Formula  Symmetry  Theory  Result
Ag2HgSnS4  I-42m  r2SCAN+rVV10  hydrostatic pressure coefficient of the energy gap 17.3 meV/GPa; calculated band gap volume deformation potential -1.05 eV; calculated direct-gap volume deformation potential a_V -1.05 eV; bulk modulus (K) 60.8 GPa
Pb3GeSe4  R3m  r2SCAN+rVV10  nearest-neighbour bond length d(Ge–Se) 2.58 Å; nearest-neighbour bond length d(Pb–Se) 3.02 Å